Computed values

Crystal; Space group; System; Theory; Remark; Result
aqueous cleavage of the Ge-Si bond of Ge(OH)-Si at a corner of a ten-atom cage cut from silicon and capped with H, as on a (111) face, with Si elsewhere (a cluster model of SiGe) by water; -; 3 further explicit waters, in pure water, direct path with no adduct; ωB97M-V/C-PCM//B3LYP-D4; this method missed its lab check; "ΔG of the reactant complex vs. separated reactants (25 °C) 14.6 kJ/mol; ΔG‡ relative to separated reactants (Ge-O forming, Ge-Si breaking, H transfer, 25 °C) 162.1 kJ/mol; Gibbs free energy change from the separated reactants to the product complex at 25 °C 22.8 kJ/mol"
amorphous In-Ga-Zn oxide (In:Ga:Zn = 3:1:1); -; "O atom (bonded to 3 In and 1 Zn; 2.70 Å from the defect) at interstitial H (charge +1; as a hydroxyl; nearest metals In at 2.6 Å, Ga at 2.7 Å, In at 2.7 Å, In at 2.8 Å and In at 2.8 Å)"; r2SCAN; "not checked against measurements; a learned potential made the glass; without the cell's charged background, about 0.2 eV higher per unit of positive charge; with the core hole its sign may differ"; "initial-state O 1s core-level binding energy shift relative to the O average in the defect-free film 0.29 eV; defect-induced initial-state shift in the O 1s binding energy of the same atom 0.13 eV"
the reaction Ru(CH2CHCHCH2)(PhEt)* → Ru(CH2CHCHCH)(PhEt)* + H* on Ru(10-15) precovered with 11.8 H per nm²; -; 1.69 nm² cell, PhEt: ethylbenzene; harmonic transition-state theory on rev-vdW-DF2; "this method missed its lab check on clean surfaces' barriers; an adsorbate's ring lies on the surface, and has nearly left its metal; the barrier may be too low, as DFT didn't follow the whole path; may be too fast, as any rise to the separated fragments isn't counted"; "log10(k1/s⁻¹), forward step, T = 200 °C 6.8; log10(k1/s⁻¹), forward step, T = 300 °C 7.9; log10(k1/s⁻¹), forward step, T = 400 °C 8.7"
zircon-type ZrSiO4; -; P_Si-V_Zr complex, charge 0, spin 1/2, about C1 symmetry, nucleus: Zr with 8 O at 1.97 to 2.38 Å, 2.38 Å from the atom with the most spin; r2SCAN on HSE06 geometries; "this charge is never the stable one; the isotropic part lacks core polarization; in a test radical the isotropic part was over 25% off the all-electron value"; anisotropic component (A∥ − A_iso)/2 of the ⁹¹Zr hyperfine tensor 0.41 MHz
luzonite Ga0.75Al0.25As; -; B_i center, an ordered alloy; r2SCAN with HSE06 band edges; "a lower state may be missing; a charge may not be stable"; "0–0 transition energy for hole capture starting from charge state 0 1.10 eV; E_rel (h⁺ capture at q = 0) 0.77 eV"
As dangling bond (backed by two Ga) with O in place of the As near the interface of Al2O3 on As-terminated GaAs(001); -; 0.7 Å into the GaAs from interface 1, the upper As-terminated (001) face of GaAs against Al2O3; HSE06; one site in one model; "net spin magnetic moment in charge state +1 1 μ_B; nearest-neighbor distance of the O atom, to Ga, charge state +1 1.820 Å; IAO partial charge on O (charge state +1) -0.81 e; largest local magnetic moment by Hirshfeld analysis, on As, charge state +1 0.68 μ_B"
molybdenum phosphide; #187; interstitial vanadium diffusion; RPBE on r2SCAN geometries; not checked against measurements; "Em along [001] 0.80 eV; 3D migration barrier 1.45 eV; dissolution energy of V at the rate-limiting saddle point (reference: bulk vanadium) 5.69 eV"
product complex of the gas-phase ligand exchange Co(tmeda)Cl2 + SiH2I2 → Co(tmeda)ClI + SiH2ClI; -; "quartet; tmeda: tetramethylethylenediamine"; r2SCAN-D4//ωB97X-D3(BJ); not checked against measurements; ΔH(298 K) relative to separated reactants -47.1 kJ/mol